r²SCAN gives Ga substituting for In in Sc10In3Te3 (P-62m) (1 in 6) a lattice parameter a of 8.405 Å, a c-axis length of 5.994 Å, an average distance from the dopant site to its 11 nearest neighbors of 3.072 Å and a relative variation of the volume per atom of -1.069 %.
r²SCAN predicts that Si on the Sb site (SiSb) (site 3 of 3) in In6AsSb5 (#2) (1 out of 10) has a density of states within about 0.4 eV of the Fermi energy of 0.531 states/eV per atom.
r²SCAN predicts that Ga on the Ge site (GaGe) in AgCuHgGeTe4 (#82) (1 out of 4) has a substitution energy E_sub of -0.8 eV.
PBEsol gives Sn4C2AsSe (Amm2) a lattice parameter a of 12.93 Å, a b-axis length of 3.627 Å, a c-axis length of 6.291 Å, a ρ of 7.350 g/cc, a mean nearest-neighbour distance of 2.545 Å and a mean nearest-neighbour (NN) distance of arsenic for a coordination number of 6 of 2.815 Å.
Stillinger-Weber (force field) predicts that Cd3ZnSTe2Se (#6) has a cell volume per atom of 28 Å3/atom.
r²SCAN predicts that a neutral Pt vacancy (site 1 of 4) in V2Pt9Zn (P4/mmm) (48-atom cell) has a density of states within about 0.4 eV of the Fermi energy of 0.772 states/eV per atom, an electron spin polarization in an energy window around EF of 37.69 %, a total magnetic moment per cell of 7.173 μB and a maximum site-projected spin moment of 1.342 μB.
SevenNet-l3i5 (machine-learned potential) predicts that the (10-10) surface of Ca2CuAl3 (P63/mmc) (14.5 Å film) has a surface energy σ of 0.6 J/m².
PBEsol predicts that the (100) surface of Ga3Al2Sb5 (C2) (14.5 Å film) has an electron affinity of 4.4 eV.
PBEsol gives Cd on the Sn site (CdSn) in Zr4NiSn (#124) (1 out of 4) a density of states within about 0.4 eV of the Fermi energy of 1.246 states/eV per atom.
OFR2 predicts that Ti5In (#65) has a density of states within about 0.2 eV of the Fermi energy of 1.341 states/eV per atom.
MS1 predicts that the (11-20) surface of Ti2GaC (#166) (film 6.1 angstroms in thickness) has a work function φ of 3.3 eV.
LDA gives a neutral Al vacancy defect (VAl) in SrZn2AlSi (#107) (periodic cell with 25 atoms) a density of states within about 0.4 eV of the Fermi energy of 0.312 states/eV per atom.
r²SCAN+rVV10 gives Pb on the Al site (PbAl) in Ga2AlSb3 (#157) (1 out of 6) (remark: doubtful) a substitution energy E_sub of 1.3 eV.
DD-r²SCANH gives a neutral Sb vacancy defect (VSb) in SrSbO2Cl (#63) (periodic cell with 30 atoms) a calculated largest Eg near the Fermi energy of 2.788 eV, a calculated electronic gap between occupied and empty levels of 0.499 eV, a total magnetic moment per cell of 1 μB and a maximum site-projected spin moment of 0.209 μB.
PBEsol gives the (110) surface of ScAgZn2 (#225) (film 18.0 angstroms in thickness) a surface energy σ of 1.4 J/m².
SCAN+rVV10 gives Cu substituting for Co in CrCoPt2 (P4/mmm) (1 in 8) (remark: doubtful: it includes the strain energy of another functional's geometry) a substitution energy E_sub of -1.1 eV.
r²SCAN+rVV10 gives the (001) surface of ZrVGe (I4/mmm) (14.4 Å film) a surface energy σ of 2.0 J/m².
SevenNet-l3i5 (machine-learned potential) predicts that a neutral Fe vacancy (next to 2 Co, 6 Fe and 4 Ni) in Fe4Co3Ni3 (Pm) (40-atom cell, from the pure elements) has an energy of formation of 0.9 eV.
PBEsol predicts that BaSr2Ca3 (#123) has a density of states within about 0.4 eV of the Fermi energy of 1.438 states/eV per atom.
r²SCAN gives rhombohedral MoB2 a density of states within about 0.4 eV of the Fermi energy of 0.284 states/eV per atom.
LDA predicts that a (110)-oriented film of Ir2CoZn (about 8 Å thick, with nickel in place of the outermost cobalt) has a density of states within about 0.2 eV of the Fermi energy of 1.196 states/eV per atom, an electron spin polarization in an energy window around EF of -8.78 % and a maximum site-projected spin moment of 1.024 μB.
PBEsol gives Fe7Ni (#123) (remark: doubtful) a lattice parameter a of 4.878 Å and a c-axis length of 3.454 Å.
HSE06 predicts that Se substituting for P (site 3 of 5) in In5GaP5Sb (Pmm2) (1 in 20) has a substitution energy E_sub of 0.4 eV.
MACE-MPA-0 (machine-learned potential) predicts that N on the O site (NO) in Nb2O2F3 (#15) (1 out of 8) has a substitution energy E_sub of 2.5 eV.
DSH gives PbSnS2 (#14) a calculated largest Eg near the Fermi energy of 1.537 eV and a calculated electronic gap between occupied and empty levels of 1.537 eV. Experiment gives PbSnS2 (Pnma) an optical gap of 1.05 eV.
PBEsol gives a neutral native P interstitial (P(i)) in NiHfP2 (#129) (periodic cell with 32 atoms) (remark: doubtful: the average over energy may be far from the value at the Fermi level itself, and can even change the other way) a density of states within about 0.4 eV of the Fermi energy of 0.407 states/eV per atom.
HSE06 gives a neutral Mo-on-Li antisite (site 1 of 2) in LiMoS2 (P-1) (32-atom cell) a calculated largest Eg near the Fermi energy of 0.972 eV, a calculated electronic gap between occupied and empty levels of 0.972 eV, a total magnetic moment per cell of 1 μB and a maximum site-projected spin moment of 0.723 μB.
N12 gives the (001) surface of SrLa2SnO6 (#14) (film 6.0 angstroms in thickness) (remark: doubtful: it includes the strain energy of another functional's geometry) a surface energy σ of 0.7 J/m².
MACE-MPA-0 (machine-learned potential) gives a neutral O interstitial in SrSnO3 (C2221) (40-atom cell, from the pure elements) an energy of formation of 0.1 eV.
PBEsol gives a neutral Ba vacancy defect (VBa) in BaSrBiF2 (#107) (periodic cell with 25 atoms) a density of states within about 0.4 eV of the Fermi energy of 0.206 states/eV per atom.
PBEsol gives the (10-10) surface of Nb2Ru (#164) (film 3.9 angstroms in thickness) a work function φ of 4.1 eV.
HSE06 gives a neutral O vacancy defect (VO) (5-fold site) in K3Mn2O8 (#166) (periodic cell with 26 atoms) a density of states within about 0.4 eV of the Fermi energy of 0.119 states/eV per atom, an electron spin polarization in an energy window around EF of 100 %, a total magnetic moment per cell of 4 μB and a maximum site-projected spin moment of 1.480 μB.